Computed values

Formula; System; Method; Remark; Result
amorphous InGaZnO4 surface bearing 6.9 OH groups per nm²; "HfCl4 adsorbed on a full inhibitor layer of aniline (bound by aniline + OH* → C6H6N* + H2O; 4.3 per nm²), 1.16 nm² supercell, gas pressure 10 Pa"; transition-state theory on r2SCAN+rVV10; "not checked against measurements; one patch of a glass that a learned potential made; the slab has a lower form; with estimated vibrations"; base-10 logarithm of the equilibrium fractional coverage of the intact adsorbate at 250 °C, without reactions -8.0
amorphous HfO2 surface bearing 6.7 OH groups per nm²; "reaction O-H* + HfCp(NMe2)3 → O-Hf(C5H5)(NMe2)2* + HNMe2 (HfCp(NMe2)3 = (cyclopentadienyl)tris(dimethylamido)hafnium) at a full inhibitor layer of 3-hexyne (bound by hexyne + H* → C6H11*; 2.5 per nm²), less one molecule per cell,, 1.19 nm² supercell, gas pressure 10 Pa"; transition-state theory on HSE06-D3(BJ)//r2SCAN+rVV10; "not checked against measurements; a spectator ligand has slipped on or left its metal; one patch of a glass that a learned potential made; with estimated vibrations"; log10 k_r (reverse reaction, k_r in s⁻¹) at 250 °C 12.7
gaseous ZrH2Cl⁻; triplet, anion of: chlorodihydridozirconium; ωB97X-D3(BJ); a ground state's spin is unsure; "Zr–H distance (center to ligand) 1.959 angstrom; Zr–Cl distance 2.456 angstrom; Cl-Zr-H bond angle 126 °; ∠H–Zr–H 107 °"
the gas-phase reaction MoCpMe(CO)3 + NH3 → MoCp(NH2)(CO)3 + CH4; -; transition-state theory on r2SCAN-D4//PBE0-D3(BJ); "not checked against measurements; the barrier from the reactants' complex may be much higher"; "log10 of the effective first-order rate constant in s⁻¹ for 100 Pa of coreactant at 200 °C -20.1; log10 of the effective first-order rate constant in s⁻¹ for 100 Pa of coreactant at 300 °C -16.0; log10 of the effective first-order rate constant in s⁻¹ for 100 Pa of coreactant at 400 °C -13.2"